Computed values

Q: What does r2SCAN give for orthorhombic CrMnFe14Co6Al2 [Pmm2] (remark: the magnetic order is undecided)?
A: The maximum local magnetic moment is 3.27 μB, the saturation magnetization is 1.98 T, the absolute spin polarisation at the Fermi level is 33 % and the FM stabilisation energy against the most favourable competing order is -20.3 meV per magnetic atom.

Q: What does r²SCAN+U+rVV10 give for Mn2GeSi4O12 [P-1]?
A: The maximum local magnetic moment is 4.13 μB, the saturation magnetization is 0.00 T and the FM stabilisation energy against the most favourable competing order is -36 meV per magnetic atom.

Q: What does r2SCAN give for orthorhombic HfFe8Si4 [Immm]?
A: The maximum local magnetic moment is 2.85 μB, the saturation magnetization is 0.00 T, the absolute spin polarisation at the Fermi level is 0.00 % and the FM stabilisation energy against the most favourable competing order is -47 meV per magnetic atom.

Task: estimate the r2SCAN result for GdMnBi2 [P4/nmm].
Answer: maximum local magnetic moment 7.18 μB, saturation magnetization 0.00 T, absolute spin polarisation at the Fermi level 0.00 % and FM stabilisation energy against the most favourable competing order -58 meV per magnetic atom